First-principles data

GGA-PBEsol predicts that Pd3Cu intermetallic (Cmmm) (+0.8% biaxial strain parallel to (001)) has a volume of 14 Å³ per atom.
HSE06@PBE predicts that ordered CdSn0.5Si0.5O3 (R3) ((10-10) biaxial strain, ε_∥ = -3.6%, ε_⊥ = 0) has a calculated direct gap E_g,dir of 3.812 eV.
PBE+D3(BJ) gives AuBi (P4/mmm) a volume of 23 Å³ per atom.
rev-vdW-DF2 predicts that Zr3S2Se4 (P-3m1) (remark: doubtful: the gap is so narrow that the bands may be crossed or inverted) has a calculated VBM–CBM gap of 0.1 eV.